DFT results

Compound & Space group & System & Method & Remark & Result \\
\hline
AgRhIr$_2$ & Pmm2, No. 25 & - & rMS-RPBEl & - & density of states N(E) averaged over approximately E$_F$ ± 0.2 eV 1.014 states/eV per atom; mean Fermi speed 3.534 10⁵ m/s \\
Ru$_2$LaSiAs & I4mm, No. 107 & - & HSE06 & - & density of states N(E) averaged over approximately E$_F$ ± 0.2 eV 0.330 states/eV per atom \\
W$_3$Ta$_2$C$_2$N$_3$ & P3m1, No. 156 & - & r2SCAN+SOC & - & density of states N(E) averaged over approximately E$_F$ ± 0.2 eV 0.205 states/eV per atom \\
LuCo4Ga & F-43m & - & PBEsol+SOC & - & density of states N(E) averaged over approximately E$_F$ ± 0.2 eV 1.396 states/eV per atom; largest single-site spin moment (m$_{max}$) 1.222 μB; max. abs. orbital moment on a single atom 0.090 μB \\
Au$_3$RhMn$_4$ & I4/mmm, No. 139 & - & PBEsol & not the ground state & density of states N(E) averaged over approximately E$_F$ ± 0.2 eV 0.681 states/eV per atom; spin polarization near the Fermi level -41.26 %; arithmetic mean of the Voigt and Reuss shear moduli 42.80 GPa; modulus of elasticity (Hill average) 116.5 GPa; single-crystal elastic constant C11 181.6 GPa; single-crystal elastic constant C12 91.05 GPa \\
YScPdCu & F-43m & - & r2SCAN+SOC & - & density of states N(E) averaged over approximately E$_F$ ± 0.2 eV 0.674 states/eV per atom \\
Zr$_3$Mg & I4/mmm, No. 139 & biaxially strained by -0.75% in the (001) plane & r2SCAN+D3(BJ) & doubtful: the average over energy may be far from the value at the Fermi level itself, and can even change the other way & density of states N(E) averaged over approximately E$_F$ ± 0.2 eV 0.746 states/eV per atom \\
Sn2TiTe6 & P-3m1 & - & BEEF-vdW & - & density of states N(E) averaged over approximately E$_F$ ± 0.2 eV 0.542 states/eV per atom \\
VHfS$_2$Te$_2$ & P$\bar{3}$m1, No. 164 & in the HfSnS$_2$Te$_2$ lattice & LDA & - & density of states N(E) averaged over approximately E$_F$ ± 0.2 eV 0.841 states/eV per atom; spin polarization near the Fermi level 77.24 %; largest single-site spin moment (m$_{max}$) 1.406 μB \\
Rh$_3$Zn & I4/mmm, No. 139 & - & r2SCAN+rVV10 & - & density of states N(E) averaged over approximately E$_F$ ± 0.2 eV 0.676 states/eV per atom; mean Fermi speed 3.588 10⁵ m/s \\
AlNiFeTi & F$\bar{4}$3m, No. 216 & (001) in-plane biaxial strain of +4.5%, no out-of-plane cell relaxation & r2SCAN & doubtful & density of states N(E) averaged over approximately E$_F$ ± 0.2 eV 0.469 states/eV per atom; mean Fermi speed 3.244 10⁵ m/s; spin polarization near the Fermi level 38.41 %; largest single-site spin moment (m$_{max}$) 1.518 μB; strain energy E$_s$ 54.28 meV/atom; ⟨σ$_∥$⟩ (tension positive) 13.92 GPa \\
ZrSc$_4$C$_4$ & I4/m, No. 87 & - & WC & - & density of states N(E) averaged over approximately E$_F$ ± 0.2 eV 0.675 states/eV per atom \\
δ-tungsten mononitride & P$\bar{6}$m2, No. 187 & +3.6% shear deformation between [1$\bar{1}$00] and [11$\bar{2}$0] & PBEsol & - & density of states N(E) averaged over approximately E$_F$ ± 0.2 eV 0.501 states/eV per atom; mean Fermi speed 7.222 10⁵ m/s; strain energy E$_s$ 10.38 meV/atom; shear stress component 9.011 GPa \\
hexagonal molybdenum monophosphide & - & uniaxial [1$\bar{1}$00] strain of +2.4%, laterally clamped & LDA & - & density of states N(E) averaged over approximately E$_F$ ± 0.2 eV 0.441 states/eV per atom; mean Fermi speed 5.657 10⁵ m/s; strain energy E$_s$ 9.395 meV/atom; tension-positive uniaxial stress 8.584 GPa \\
CuRhScSi$_2$ & I$\bar{4}$m2, No. 119 & - & revTPSS & - & density of states N(E) averaged over approximately E$_F$ ± 0.2 eV 0.627 states/eV per atom \\
Sc$_2$SbTe & R$\bar{3}$m, No. 166 & in the Sc$_2$SbSe lattice & r2SCAN & - & density of states N(E) averaged over approximately E$_F$ ± 0.2 eV 0.448 states/eV per atom; mean Fermi speed 5.628 10⁵ m/s; ħω_p (directional average) 4.648 eV; ħω_p,ab 4.721 eV; bare c-axis plasma frequency ω$_p$,c 4.500 eV; product of resistivity and electron mean free path, averaged over directions 15.16 10⁻¹⁶ Ω m² \\
ordered Sn$_{0.5}$Ge$_{0.25}$Si$_{0.25}$ & Pmm2, No. 25 & biaxially strained by +1.5% in the (001) plane & AM05 & - & density of states N(E) averaged over approximately E$_F$ ± 0.2 eV 0.069 states/eV per atom; strain energy E$_s$ 3.445 meV/atom; ⟨σ$_∥$⟩ (tension positive) 1.290 GPa \\
Cu$_6$IrSc & Fm$\bar{3}$m, No. 225 & - & PBEsol & - & density of states N(E) averaged over approximately E$_F$ ± 0.2 eV 0.488 states/eV per atom; arithmetic mean of the Voigt and Reuss shear moduli 44.55 GPa; modulus of elasticity (Hill average) 122.9 GPa; single-crystal elastic constant C11 188.0 GPa; single-crystal elastic constant C12 160.5 GPa; single-crystal elastic constant C44 92.50 GPa \\
Ga$_2$NiCa & Cmcm, No. 63 & - & HSE06 & - & density of states N(E) averaged over approximately E$_F$ ± 0.2 eV 0.365 states/eV per atom \\
Hf2Cr3Mn & R-3m & +3.6% uniaxial strain along [11-20] & AM05 & - & density of states N(E) averaged over approximately E$_F$ ± 0.2 eV 0.715 states/eV per atom; strain energy E$_s$ 11.24 meV/atom; tension-positive uniaxial stress 7.205 GPa \\
Al$_6$ZnCa & P4/mmm, No. 123 & - & vdW-DF-cx & - & density of states N(E) averaged over approximately E$_F$ ± 0.2 eV 0.300 states/eV per atom \\
Si$_7$C & P$\bar{4}$m2, No. 115 & (110) in-plane biaxial strain of -2.4%, no out-of-plane cell relaxation & PBEsol & - & density of states N(E) averaged over approximately E$_F$ ± 0.2 eV 0.070 states/eV per atom; strain energy E$_s$ 16.50 meV/atom; ⟨σ$_∥$⟩ (tension positive) -6.647 GPa \\
MgPtCuSn & F-43m & - & PBEsol & - & density of states N(E) averaged over approximately E$_F$ ± 0.2 eV 0.257 states/eV per atom; mean Fermi speed 10.73 10⁵ m/s \\
SnNi$_4$Y & Cmmm, No. 65 & - & LDA & - & density of states N(E) averaged over approximately E$_F$ ± 0.2 eV 0.760 states/eV per atom \\